At the PBEsol level, the (101) surface of CoNiSi4 (P4/mmm) (12.3 Å film) shows a vacuum work function of 5.0 eV.

At the PBEsol level, the (010) orthorhombic Mo2C surface (6.1 Å film) shows a vacuum work function of 3.9 eV. Measurements on Mo2C (phase not stated) find a work function of 4.74 eV.